Computed values

1. potassium cadmium arsenide KCdAs (space group No. 62): G0W0@r²SCAN (with r²SCAN's spin-orbit coupling added) calculated least direct gap by G0W0 with spin-orbit coupling 0.28 eV, calculated excess of the least direct gap over the band gap by G0W0 with spin-orbit coupling 0.00 eV
2. magnesium beryllium telluride MgBeTe₂ (space group No. 122): G0W0@r²SCAN (with r²SCAN's spin-orbit coupling added) calculated least direct gap by G0W0 with spin-orbit coupling 3.31 eV, calculated excess of the least direct gap over the band gap by G0W0 with spin-orbit coupling 0.00 eV
3. AsO₂ (space group No. 62): G0W0@r²SCAN (with r²SCAN's spin-orbit coupling added) calculated least direct gap by G0W0 with spin-orbit coupling 6.92 eV, calculated excess of the least direct gap over the band gap by G0W0 with spin-orbit coupling 0.20 eV
4. CsAg2VSe3S (space group P1): G0W0@r²SCAN (with r²SCAN's spin-orbit coupling added) calculated least direct gap by G0W0 with spin-orbit coupling 2.11 eV, calculated excess of the least direct gap over the band gap by G0W0 with spin-orbit coupling 0.19 eV
5. ordered WTe₀.₅Se₁.₅ (space group No. 187): G0W0@r²SCAN (with r²SCAN's spin-orbit coupling added) calculated least direct gap by G0W0 with spin-orbit coupling 0.85 eV, calculated excess of the least direct gap over the band gap by G0W0 with spin-orbit coupling 0.00 eV
6. Sn(SeO4)2 (space group P-3): G0W0@r²SCAN (with r²SCAN's spin-orbit coupling added) calculated least direct gap by G0W0 with spin-orbit coupling 5.30 eV, calculated excess of the least direct gap over the band gap by G0W0 with spin-orbit coupling 0.20 eV
7. RbKPbSnBr₂Cl₄ (space group No. 2): G0W0@r²SCAN (with r²SCAN's spin-orbit coupling added) calculated least direct gap by G0W0 with spin-orbit coupling 3.01 eV, calculated excess of the least direct gap over the band gap by G0W0 with spin-orbit coupling 0.00 eV
8. Bi2O3 (space group P-421c): G0W0@r²SCAN (with r²SCAN's spin-orbit coupling added) calculated least direct gap by G0W0 with spin-orbit coupling 2.64 eV, calculated excess of the least direct gap over the band gap by G0W0 with spin-orbit coupling 0.03 eV
9. ordered CsSe₀.₅S₀.₅ (space group No. 14): G0W0@r²SCAN (with r²SCAN's spin-orbit coupling added) calculated least direct gap by G0W0 with spin-orbit coupling 3.87 eV, calculated excess of the least direct gap over the band gap by G0W0 with spin-orbit coupling 0.15 eV
10. gallium aluminum selenide GaAl₂Se₃ (space group No. 165): G0W0@r²SCAN (with r²SCAN's spin-orbit coupling added) calculated least direct gap by G0W0 with spin-orbit coupling 2.78 eV, calculated excess of the least direct gap over the band gap by G0W0 with spin-orbit coupling 0.18 eV
11. HfGeO4 (space group P21/c): G0W0@r²SCAN (with r²SCAN's spin-orbit coupling added) calculated least direct gap by G0W0 with spin-orbit coupling 5.85 eV, calculated excess of the least direct gap over the band gap by G0W0 with spin-orbit coupling 0.00 eV
12. Al₅O₆(AsO₄) (space group No. 1): G0W0@r²SCAN (with r²SCAN's spin-orbit coupling added) calculated least direct gap by G0W0 with spin-orbit coupling 7.05 eV, calculated excess of the least direct gap over the band gap by G0W0 with spin-orbit coupling 0.14 eV